Computed values

| Crystal | Symmetry | System | Functional | Remark | Surface formation energy [J/m^2] |
|---|---|---|---|---|---|
| YHf2N3 | I4/mmm | (001) surface | r2SCAN | - | 1.41 |
| tantalum nitride (Ta₃N) | R3̄c | (112̄6) face | r2SCAN | - | 2.81 |
| lead titanium oxide (Pb₂TiO₆) | P4₂/mnm | (110) face | r2SCAN+U | - | 0.86 |
| CaGeAs₂ (114) | I4̄2d | - | r2SCAN | - | 0.57 |
| indium gallium sulfide (InGa₃S₄) | P3m1 | (011̄7) face | r2SCAN+rVV10 | perhaps lowered by a distortion | 0.66 |
| calcium zirconium titanium nitride (Ca₇ZrTi₈N₁₆) | P4mm | (001) face | r2SCAN | - | 1.10 |
| Mg-In compound MgIn | P4/mmm | (110) face | r2SCAN | - | 0.65 |
| perovskite-type YRh3B | Pm-3m | (110) surface | r2SCAN+rVV10 | - | 2.54 |
| titanium tungsten nitride (TiW₃N₄) | Pm3̄m | (310) face | r2SCAN | perhaps lowered by a distortion | 0.37 |
| nitrogen trifluoride (112̄0) | R3m | - | r2SCAN+rVV10 | - | 0.08 |
| YTaIr2Sb2 | I-42d | (001) surface | r2SCAN | - | 1.79 |
| MgAlSbTe (210) | Pna2₁ | - | r2SCAN | - | 0.36 |